First-principles data

Within r2SCAN, a freestanding 0.9-nm-thick (010)-oriented thin film of titanium disilicide (TiSi<sub>2</sub>) (space group Cmcm, orthorhombic) (6 atomic planes, both surfaces ending in Si 1.99 Å above the adjacent Ti plane as cut) is found to have a relaxed interlayer spacing (layers 1 and 2 from the top) of 2.064 Å, a relaxed interlayer spacing (layers 2 and 3 from the top) of 0.525 Å and a relaxed interlayer spacing (layers 3 and 4 from the top) of 1.660 Å. Within r²SCAN+rVV10, an Al monomer on bare TiN(100) (remark: this method missed its lab check on barriers) is found to have a hopping diffusion barrier in the easiest direction of 0.675 eV. Ta<sub>B</sub> in zinc-blende boron phosphide (space group F-43m, cubic) was studied in r2SCAN, where its distance from the Ta atom to its nearest neighbour, P (charge +2) equals 2.25 Å, its displacement of the Ta atom from the lattice site (charge +2) equals 0.84 Å, its distance from the Ta atom to its nearest neighbour, P (charge +1) equals 2.24 Å, its displacement of the Ta atom from the lattice site (charge +1) equals 0.99 Å, its distance from the Ta atom to its nearest neighbour, P (charge 0) equals 2.25 Å and its displacement of the Ta atom from the lattice site (charge 0) equals 0.13 Å. a free-standing (110) film of 6 cation layers cut from tetragonal (P42/nmc) Hf0.5Zr0.5O2 (indexed on a 3.6 × 3.6 × 5.2 Å cell, Hf and Zr in alternate planes, at +3% biaxial strain, bare, held to its symmetry) was studied in one-shot HSE06 on r²SCAN+rVV10 orbitals and geometries (remark: not checked against measurements; keeps its phase only while its symmetry is held), where its surface energy (mean of both faces, relative to the equally strained crystal) equals 2.0 J/m2 and its energy relative to the bulk monoclinic (P21/c) phase without strain equals 780.3 meV per cation. Within PBEsol ΔSCF on HSE06 geometries, an In atom (bonded to 5 O at 2.08 to 2.25 Å; 2.5 Å from the defect's centre; 0.7 Å into the bixbyite In2O3 from the interface) at an O vacancy with added 2 F (charge 0; 0.8 Å into the amorphous Al2O3 from the interface) in a stack of a-Al<sub>2</sub>O<sub>3</sub>/bixbyite In<sub>2</sub>O<sub>3</sub>(001) (remark: atoms' shifts narrowly missed their lab check; one small model of the interface; includes a wider rearrangement of the stack) is found to have a core-level In 3d binding-energy shift (relative to the same atom without the defect) of 0.33 eV, an initial-state part of the In 3d shift (relative to the same atom without the defect) of 0.32 eV and a final-state (screening) part of the In 3d shift (relative to the same atom without the defect) of 0.01 eV. the Cu(110) slab with a single Ag-for-Cu substitution at 2.5 Å depth was studied in rev-vdW-DF2 (remark: this method missed its lab check on pure metals), where its substitution energy (Ag taken from solid Ag, Cu returned to solid Cu) equals 0.45 eV and its segregation energy (from the like site 3.7 Å deep, negative if this site is favored) equals 0.04 eV. polar orthorhombic (Pca21) HfO2 with Si on 6.25% of the cation sites ((111) film at -1% biaxial strain, one quasi-random Hf30Si2O64 cell, single domain, axis 1 the long one and 3 along the polarization as counted from fluorite) was studied in LDA (remark: not checked against measurements), where its piezoelectric constant e33 equals -1.69 C/m², its piezoelectric constant e31 equals -1.51 C/m², its piezoelectric constant e32 equals -1.37 C/m², its piezoelectric constant e15 equals -0.22 C/m² and its piezoelectric constant e24 equals 0.89 C/m². Within r²SCAN+rVV10, bare Ru(0001) following chlorine adsorption, 15.9 × 10¹⁴ cm⁻² Cl added (surface area of 0.76 nm² per cell) (remark: a rebuilt layer, which a real surface needn't reach) is found to have a mean Bader charge (added Cl bonded to 1 Ru) of -0.37 e and a mean Cl-Ru bond length (added Cl bonded to 1 Ru) of 2.258 Å. the reaction HCN* → CN* + H* on Al/Ir-terminated IrAl(110) was studied in optB88-vdW//rev-vdW-DF2 (remark: not checked against measurements), where its reaction energy (each species adsorbed separately) equals -0.52 eV. an adlayer of CHC on Al/Ru-terminated RuAl(110) (1.01 nm² cell) was studied in optB88-vdW//rev-vdW-DF2 (remark: not checked against measurements; at best metastable in rev-vdW-DF2; a forced packing, past saturation), where its mean formation energy per adsorbate (8.9 per nm², against CH4(g) and H2(g)) equals 3.22 eV. Within r2SCAN, an O atom (bonded to 2 In, 1 Ga and 1 Zn; 3.12 Å from the defect) at an O vacancy (charge 0; the missing O was bonded to 1 In, 1 Ga and 1 Zn; nearest metals Ga at 1.7 Å, Zn at 1.8 Å, In at 2.4 Å, Zn at 3.2 Å and In at 3.4 Å) in a-InGaZnO<sub>4</sub> (remark: not checked against measurements; a learned potential made the glass; with the core hole its sign may differ) is found to have an initial-state O 1s binding-energy shift (relative to its element's mean in the defect-free film) of 0.01 eV and an initial-state O 1s binding-energy shift (relative to the same atom without the defect) of -0.18 eV. loss of one I atom from adsorbed WOI to the surface, forming WO* and I*, on Si-terminated WSi<sub>2</sub>(112) in the tetragonal phase was studied in rev-vdW-DF2 (remark: this method missed its lab check; the surface itself rearranges), where its activation barrier from the adsorbed reactant equals 0.56 eV.